Computed values

## Na2Ca4(O2)5 [P21/c]
r2SCAN results
formation energy: -1.90 eV per atom

## BeHfN2 [Cm]
r2SCAN results
formation energy: -1.46 eV per atom

## TaAl12 [P63/m]
PBEsol results
formation energy: 0.00 eV per atom

## lithium niobate-type MgTiO3
r2SCAN+U results
formation energy: -3.23 eV per atom
observed: MgTiO3 (geikielite, rhombohedral, R-3): formation enthalpy = -1573 kJ/mol (298 K)

## Ta2VO6 [P42/mnm]
PBE0 results
formation energy: -2.93 eV per atom

## Ba4Mn4SbO3(PO4)(P2O7)3 [P1]
r2SCAN+U results
formation energy: -2.69 eV per atom

## MgNiGeO4 [Imma]
r2SCAN+U results
formation energy: -2.13 eV per atom

## Ti20Ga9Sn6 [P63/mcm]
r2SCAN results
formation energy: -0.47 eV per atom